{"formula": "InGa5N3As3", "sg": "P3m1", "case": "Si_N defect (site 1 of 3), sublattice concentration 1/12", "xc": "LDA", "remark": "doubtful: it includes the strain energy of another functional's geometry", "substitution energy [eV]": 1.87}
{"formula": "orthorhombic BeSiN2", "case": "Cu_Si defect, sublattice concentration 1/8", "xc": "r2SCAN", "substitution energy [eV]": 7.72}
{"formula": "C15 LaRh2", "sg": "Fd-3m", "case": "Au_Rh defect, sublattice concentration 1/16", "xc": "r²SCAN+rVV10", "substitution energy [eV]": -0.12}
{"formula": "NbSe2Br2", "sg": "C2/m", "case": "P_Se defect (site 1 of 2), sublattice concentration 1/20", "xc": "HSE06+D3(BJ)", "remark": "doubtful: it includes the strain energy of another functional's geometry", "substitution energy [eV]": 0.87}
{"formula": "ScCd3InO6", "sg": "R3m", "case": "Na_Cd defect (site 2 of 3), sublattice concentration 1/12", "xc": "PBEsol", "substitution energy [eV]": 0.71}
{"formula": "PbCd5Se6", "sg": "R3", "case": "S_Se defect (site 2 of 4), sublattice concentration 1/24", "xc": "PBEsol+D3(BJ)", "remark": "doubtful: it includes the strain energy of another functional's geometry", "substitution energy [eV]": -0.21}
{"formula": "Ir5Co3", "sg": "Cmmm", "case": "Al substituting for Co (next to 4 Co and 8 Ir), 1 in 12", "xc": "PET-OMat-S (machine-learned potential)", "substitution energy [eV]": -1.48}
{"formula": "Ba2AuSn3", "sg": "Fmmm", "case": "Sb_Sn defect (site 1 of 2), sublattice concentration 1/12", "xc": "HSE06", "remark": "doubtful: it includes the strain energy of another functional's geometry", "substitution energy [eV]": -0.25}
{"formula": "Ga4Al4P7As", "sg": "Cm", "case": "C_P defect (site 6 of 7), sublattice concentration 1/21", "xc": "r2SCAN", "substitution energy [eV]": 2.55}
{"formula": "Hg3Zn5S6Se2", "sg": "P3m1", "case": "Au_Hg defect (site 3 of 3), sublattice concentration 1/9", "xc": "PBEsol", "substitution energy [eV]": 0.65}
{"formula": "famatinite-type In0.25Ga0.75P", "sg": "I-42m", "case": "Ge_In defect, sublattice concentration 1/4", "xc": "AM05", "remark": "doubtful: it includes the strain energy of another functional's geometry", "substitution energy [eV]": 1.09}
{"formula": "rhombohedral As2Te3", "case": "Ag_As defect, sublattice concentration 1/14", "xc": "vdW-DF-cx", "remark": "doubtful: it includes the strain energy of another functional's geometry", "substitution energy [eV]": 0.55}
{"formula": "Ti3Pd5", "sg": "P4/mmm", "case": "Ni_Ti defect (next to 9 Pd and 5 Ti), sublattice concentration 1/12", "xc": "PET-OMat-S (machine-learned potential)", "substitution energy [eV]": 0.93}
{"formula": "ScHfRhZn", "sg": "P4mm", "case": "Li_Zn defect, sublattice concentration 1/8", "xc": "HSE06", "remark": "doubtful: the cells may differ in a second way, such as a distortion that only some of them made, so their differences needn't come from the stated change", "substitution energy [eV]": 0.86}
{"formula": "Ba2TiRuO6", "sg": "P4/mmm", "case": "F_O defect (next to 2 Ru), sublattice concentration 1/18", "xc": "SevenNet-l3i5 (machine-learned potential)", "substitution energy [eV]": -1.06}
{"formula": "Sn3Ge3Se2Te4", "sg": "P1", "case": "Al_Ge defect (site 3 of 3), sublattice concentration 1/6", "xc": "r²SCAN+rVV10", "substitution energy [eV]": -0.16}